Computed values

Compound & Space group & Case & Theory & Remark & Result \\
\hline
Ru & P6_3/mmc, #194 & Ar_i diffusion & PBEsol on rescaled r2SCAN geometries & not checked against measurements; the small cell strains the interstitial, raising its energy; the small cell strains the saddle, raising its energy & migration barrier for diffusion within the (001) plane (without zero-point energy) 0.90 eV; migration barrier for diffusion within the (001) plane (with zero-point energy from r2SCAN) 0.88 eV \\
TiAl & P4/mmm & Ar migration by the interstitial mechanism & r²SCAN & not checked against measurements; run without spin, though r2SCAN would give the crystal moments; reaching this path from the most stable site may cost more & migration barrier for diffusion within the (001) plane (without zero-point energy) 1.18 eV; migration barrier for diffusion within the (001) plane (with zero-point energy) 1.16 eV \\
NbSi2 & P6_222, #180 & C_i diffusion & RPBE on rescaled r2SCAN geometries & not checked against measurements; by separate channels that join only at a higher energy & migration barrier for diffusion within the (001) plane (without zero-point energy) 0.86 eV; migration barrier for diffusion within the (001) plane (with zero-point energy from r2SCAN) 0.85 eV \\
MoSi2 & I4/mmm, #139 & O_i diffusion & r²SCAN & not checked against measurements & migration barrier for diffusion within the (001) plane (without zero-point energy) 0.90 eV; migration barrier for diffusion within the (001) plane (with zero-point energy) 0.86 eV \\
Ni2Si & Pnma, #62 & S_i diffusion & r2SCAN+rVV10 on rescaled r2SCAN geometries & not checked against measurements; the small cell strains the interstitial, raising its energy; the small cell strains the saddle, raising its energy; an unconverged hop may be higher & migration barrier for diffusion within the (001) plane (without zero-point energy) 0.50 eV; migration barrier for diffusion within the (001) plane (with zero-point energy from r2SCAN) 0.49 eV \\
IrSi & Pnma, #62 & He_i diffusion, pathway passes through substitutional He on the Si site, with the Si atom kicked out & PBEsol on rescaled r2SCAN geometries & not checked against measurements; the barrier within one plane is at rougher settings; one hop wasn't confirmed by a DFT saddle, so a barrier may be higher & migration barrier for diffusion within the (001) plane (without zero-point energy) 1.51 eV; migration barrier for diffusion within the (001) plane (with zero-point energy from r2SCAN) 1.47 eV \\
ZrB2 & P6/mmm, #191 & F_i diffusion & PBEsol on rescaled r2SCAN geometries & not checked against measurements & migration barrier for diffusion within the (001) plane (without zero-point energy) 1.24 eV; migration barrier for diffusion within the (001) plane (with zero-point energy from r2SCAN) 1.21 eV \\
TiAlN2 & I41/amd & Ar migration by the interstitial mechanism, at rest Ar takes a site of N and pushes that atom out & PBEsol on rescaled r2SCAN geometries & not checked against measurements; the small cell strains the interstitial, raising its energy; the small cell strains the saddle, raising its energy; by separate channels that join only at a higher energy & migration barrier for diffusion within the (001) plane (without zero-point energy) 2.69 eV; migration barrier for diffusion within the (001) plane (with zero-point energy from r2SCAN) 2.68 eV \\